ωB97M-V/SMD//B3LYP-D4 with 12 explicit outer waters predicts that the aqueous equilibrium [Fe(C2H7NO)(H2O)5]³⁺ + C2H7NO ⇌ [Fe(C2H8NO)2(OH)2(H2O)2]³⁺ + H2O (ligand, in any protonation state: ethanolamine) (remark: this method missed its lab check; the method's mean absolute error on like measurements is 1.8 log units) has a log10 of the complex formation constant at 25 °C of 6.0 and a ΔG°_rxn(25 °C) of -34.0 kJ mol⁻¹. ωB97M-V/SMD//B3LYP-D4 with no outer waters predicts that the complexation equilibrium [Cu(H$_{2}$O)$_{4}$]⁺ + C$_{2}$H$_{4}$NO$_{2}$⁻ ⇄ [Cu(C$_{2}$H$_{4}$NO$_{2}$)(H$_{2}$O)] + 3 H$_{2}$O in water (ligand, in any protonation state: glycinate) (remark: this method missed its lab check; the method's mean absolute error on like measurements is 8.1 log units) has a log10 of the complex formation constant at 25 °C of 11.5 and a ΔG°_rxn(25 °C) of -65.5 kJ mol⁻¹.